BeZn$_{3}$TeS$_{3}$ (space group R3m) | HSE12 | bulk modulus B$_{0}$: 72 GPa
MoSnSSe$_{3}$ (space group P3m1) | rVV10 | bulk modulus B$_{0}$: 43 GPa
In$_{3}$GaAl$_{2}$Sb$_{6}$ (space group Cm) | DFT (PBEsol) | bulk modulus B$_{0}$: 47 GPa
Y$_{2}$Sc$_{6}$C (space group Fm$\bar{3}$m) | SevenNet-0 (machine-learned potential) | bulk modulus B$_{0}$: 54 GPa
Cs$_{3}$RbAu$_{2}$P$_{2}$ (space group Pm) | SevenNet-l3i5 (machine-learned potential) | bulk modulus B$_{0}$: 13 GPa
CdZn$_{7}$S$_{4}$Se$_{4}$ (space group P3m1) | DFT (PBEsol) | bulk modulus B$_{0}$: 68 GPa
Zr$_{2}$V$_{2}$SnGe (space group Imma) | PET-MAD-S 1.6 (machine-learned potential) | bulk modulus B$_{0}$: 126 GPa
YCdInO4 (space group R3m) | DFT (PBEsol) | bulk modulus B$_{0}$: 129 GPa
Ca$_{2}$BN$_{2}$H (space group R$\bar{3}$m) | DFT (PBEsol) | bulk modulus B$_{0}$: 50 GPa
SrPdAl$_{3}$ (space group I4mm) | PET-OMat-S (machine-learned potential) | bulk modulus B$_{0}$: 67 GPa
LaAgNiZn (space group R3m) | DFT (PBEsol) | bulk modulus B$_{0}$: 82 GPa
ZnZrTa (space group Cmme) | DFT (PBEsol) | bulk modulus B$_{0}$: 127 GPa
CaAl2As2 (space group R-3m) | DFT (PBEsol) | bulk modulus B$_{0}$: 62 GPa
HfNbNi (space group Ima2) | SevenNet-0 (machine-learned potential) | bulk modulus B$_{0}$: 160 GPa
MgHg$_{4}$STe$_{4}$ (space group I$\bar{4}$m2) | DFT (PBEsol) | bulk modulus B$_{0}$: 43 GPa
Pt3Ag5 (space group R-3m) | DFT (PBEsol) | bulk modulus B$_{0}$: 176 GPa